Computed values

According to r2SCAN+rVV10, an O vacancy with added H and OH near the interface of amorphous SiO2 on monolayer MoS2 (1.8 Å into the amorphous SiO2 from interface 1) (remark: one site in one model; this method missed its lab check) has a Si–H interatomic distance, q = 0 of 1.470 Å, a harmonic Si-H bond-stretching frequency, q = 0 of 2289 1/cm, a Si-H stretch wavenumber with anharmonic correction, charge 0 of 2223 1/cm, a harmonic Si-D stretch wavenumber at charge state 0 of 1647 1/cm and an anharmonic Si-D stretching frequency, charge state 0 of 1612 1/cm. According to r2SCAN, a Si vacancy with added H near the interface of SiO2 on Si(001) (model 2) (2.7 Å into the Si from interface 1) (remark: one site in one model; this method missed its lab check) has a Si–H interatomic distance, q = -1 of 1.502 Å, a harmonic Si-H bond-stretching frequency, q = -1 of 2082 1/cm, a Si-H stretch wavenumber with anharmonic correction, charge -1 of 1991 1/cm, a harmonic Si-D stretch wavenumber at charge state -1 of 1498 1/cm and an anharmonic Si-D stretching frequency, charge state -1 of 1451 1/cm.